Calculated properties

With HSE06 on r²SCAN geometries, we obtain for a Zn atom (bonded to 4 O; to 5 O without the defect; 2.73 Å from the defect) at an O vacancy (charge 0; the missing O was bonded to 1 In, 1 Ga and 1 Zn; nearest metals In at 1.4 Å, Zn at 1.9 Å, Zn at 2.7 Å, Ga at 3.1 Å and In at 3.4 Å) in amorphous multicomponent oxide with In, Ga and Zn cations in a mole ratio of 4:2:3 (remark: such values missed their lab check; a learned potential made the glass) a ⁶⁷Zn quadrupolar coupling constant C_Q of 40.2 MHz.